Within r2SCAN, B20 RhSn (at 1.5 GPa) is found to have a density of states within about 0.2 eV of the Fermi level of 0.268 states/eV per atom.
Pb3Ge5Se2Te6 (Cm, monoclinic) (-1% uniaxial strain along [100]) was studied in PET-OMat-S (machine-learned potential), where its volume equals 30.0 Å³ per atom.
Within HSE06+D3(BJ), Zr3Se5Te (R3, rhombohedral) is found to have a theoretical smallest direct gap of 1.529 eV.
the magnesium tin chloride MgSnCl6 (R-3, rhombohedral) was studied in DD-PBE0, where its theoretical smallest direct gap equals 4.610 eV.